diamond cubic Si in Fd-3m, Au on Si's site next to Bi on Si's site, charge -1, spin 1/2, about C1 symmetry / hybrid DFT (HSE06) / net spin on all the Au atoms 0.18 electrons / net spin on all the Bi atoms 0.01 electrons / net spin on all the Si atoms 0.81 electrons